Q: What does LAK on r2SCAN geometries give for anatase TiO₂ (I41/amd) with Hf/(Hf+Ti) = 1.56% (4.6×10²⁰ cm⁻³) (periodically repeated neutral dopants, lattice constants fixed at the undoped r2SCAN values, no SOC) (remark: not checked against measurements)?
A: The dopant scattering potential for electrons (rms matrix element times cell volume, between states 0.66 Å⁻¹ apart and 0.12 eV from the band edge) is 37 eV Å³.

Task: estimate the HSE06 on r2SCAN geometries result for cubic SrTiO3 (Pm-3m) with Si on 6.25% of the Ti sites (1.0×10²¹ cm⁻³) (periodic array of neutral dopants, at the undoped r2SCAN lattice, no spin-orbit coupling) (remark: not checked against measurements).
Answer: dopant scattering potential for electrons (rms matrix element times cell volume, between states 0.80 Å⁻¹ apart and 0.09 eV from the band edge) 60 eV Å³

Task: estimate the TASK on r2SCAN geometries result for MgZnO₂ (Pmc2₁) containing 6.6×10²⁰ cm⁻³ Ge dopants on Zn sites (Ge occupancy of 3.12% of the Zn sites) (ordered alloy, charge-neutral dopants repeated periodically, cell at the pristine-host r2SCAN lattice, dopant site symmetry m (Cs), spin-orbit omitted) (remark: not checked against measurements; another form is close in energy, and other methods may prefer it).
Answer: dopant scattering potential for electrons (rms matrix element times cell volume, between states 0.56 Å⁻¹ apart and 0.78 eV from the band edge) 210 eV Å³

Q: What does r2SCAN on r2SCAN+rVV10 geometries give for 2H-WSe2 (P63/mmc) with F on 2.08% of the Se sites (6.7×10²⁰ cm⁻³) (bulk layered crystal, periodic array of neutral dopants, at the undoped r2SCAN+rVV10 lattice, site symmetry m, no spin-orbit coupling) (remark: not checked against measurements; another form is close in energy, and other methods may prefer it)?
A: The dopant scattering potential for electrons (rms matrix element times cell volume, between states 0.64 Å⁻¹ apart and 0.01 eV from the band edge) is 34 eV Å³.

Q: What does DFT-r2SCAN give for P6_3mc GaN with a substitutional As_N concentration of 6.1×10²⁰ cm⁻³ (1.39% of N sites) (periodically repeated neutral dopants, lattice constants fixed at the undoped r2SCAN values, no SOC) (remark: not checked against measurements)?
A: The dopant scattering potential for electrons (rms matrix element times cell volume, between states 0.40 Å⁻¹ apart and 0.65 eV from the band edge) is 28 eV Å³.

Task: estimate the TASK on r2SCAN geometries result for tin-doped cubic SrTiO₃ (space group Pm-3m), 6.25% Ti-site substitution, 1.0×10²¹ cm⁻³ (periodically repeated neutral dopants, lattice constants fixed at the undoped r2SCAN values, no SOC) (remark: not checked against measurements; forms that distort the whole host were lower).
Answer: dopant scattering potential for electrons (rms matrix element times cell volume, between states 0.80 Å⁻¹ apart and 0.09 eV from the band edge) 120 eV Å³

Task: estimate the TASK on r2SCAN geometries result for AlAs:Se (F-43m, [Se] = 1.4×10²¹ cm⁻³, 6.25% of the As sublattice) (periodically repeated neutral dopants, lattice constants fixed at the undoped r2SCAN values, no SOC) (remark: not checked against measurements).
Answer: dopant scattering potential for electrons (rms matrix element times cell volume, between states 1.11 Å⁻¹ apart and 0.00 eV from the band edge) 59 eV Å³

Q: What does LAK on r2SCAN geometries give for InN:Te (P63mc, [Te] = 2.0×10²¹ cm⁻³, 6.25% of N sites) (periodically repeated neutral dopants, lattice constants fixed at the undoped r2SCAN values, no SOC) (remark: not checked against measurements)?
A: The dopant scattering potential for electrons (rms matrix element times cell volume, between states 0.55 Å⁻¹ apart and 1.44 eV from the band edge) is 74 eV Å³.

Q: What does LAK on r2SCAN geometries give for P6_3mc InN with a substitutional Si_In concentration of 4.5×10²⁰ cm⁻³ (1.39% of In sites) (periodically repeated neutral dopants, lattice constants fixed at the undoped r2SCAN values, no SOC) (remark: not checked against measurements)?
A: The dopant scattering potential for electrons (rms matrix element times cell volume, between states 0.37 Å⁻¹ apart and 0.90 eV from the band edge) is 18 eV Å³.

Q: What does TASK on r2SCAN geometries give for antimony-doped 4H-SiC (P6_3mc) with [Sb_C] = 3.8×10²⁰ cm⁻³ (0.781% of that sublattice) (neutral dopant in a periodic supercell, hexagonal site with 4 Si neighbors, undoped r2SCAN lattice parameters, 3m site symmetry, without SOC) (remark: not checked against measurements; another form is close in energy, and other methods may prefer it)?
A: The dopant scattering potential for electrons (rms matrix element times cell volume, between states 1.18 Å⁻¹ apart and 0.00 eV from the band edge) is 240 eV Å³.

Task: estimate the LAK on r2SCAN geometries result for CdTe (space group F-43m) doped with 9.0×10²⁰ cm⁻³ Br occupying 6.25% of the Te sublattice (periodically arranged neutral impurities, cell dimensions from r2SCAN+rVV10 for the undoped crystal, no spin-orbit interaction) (remark: not checked against measurements).
Answer: dopant scattering potential for electrons (rms matrix element times cell volume, between states 0.96 Å⁻¹ apart and 1.06 eV from the band edge) 84 eV Å³

Task: estimate the LAK on r2SCAN+rVV10 geometries result for 2H-WSe2 (P63/mmc) with Te on 6.25% of the Se sites (2.0×10²¹ cm⁻³) (bulk layered crystal, periodic array of neutral dopants, at the undoped r2SCAN+rVV10 lattice, no spin-orbit coupling) (remark: not checked against measurements).
Answer: dopant scattering potential for electrons (rms matrix element times cell volume, between states 1.10 Å⁻¹ apart and 0.03 eV from the band edge) 11 eV Å³

Task: estimate the HSE06 on r2SCAN geometries result for MgZnO2 (Pmc21) with Hf on 6.25% of the Mg sites (1.3×10²¹ cm⁻³) (ordered alloy, periodic array of neutral dopants, at the undoped r2SCAN lattice, no spin-orbit coupling) (remark: not checked against measurements).
Answer: dopant scattering potential for electrons (rms matrix element times cell volume, between states 0.74 Å⁻¹ apart and 1.26 eV from the band edge) 88 eV Å³

Q: What does DFT-r2SCAN give for BP:Ge (F-43m, [Ge] = 2.7×10²¹ cm⁻³, 6.25% of the B sublattice) (periodically repeated neutral dopants, lattice constants fixed at the undoped r2SCAN values, no SOC) (remark: not checked against measurements)?
A: The dopant scattering potential for electrons (rms matrix element times cell volume, between states 1.39 Å⁻¹ apart and 0.10 eV from the band edge) is 80 eV Å³.

Task: estimate the HSE06 on r2SCAN geometries result for InGaZnO4 (R3m) with Ce on 11.1% of the In sites (1.4×10²¹ cm⁻³) (crystal with Ga and Zn in separate layers, periodic array of neutral dopants, at the undoped r2SCAN lattice, no spin-orbit coupling) (remark: not checked against measurements).
Answer: dopant scattering potential for electrons (rms matrix element times cell volume, between states 0.73 Å⁻¹ apart and 1.51 eV from the band edge) 30 eV Å³

Task: estimate the HSE06 on r2SCAN geometries result for InAs (space group F-43m) doped with 5.6×10²⁰ cm⁻³ Ga occupying 3.12% of the In sublattice (periodically arranged neutral impurities, cell dimensions from r2SCAN+rVV10 for the undoped crystal, no spin-orbit interaction) (remark: not checked against measurements).
Answer: dopant scattering potential for electrons (rms matrix element times cell volume, between states 0.90 Å⁻¹ apart and 1.27 eV from the band edge) 65 eV Å³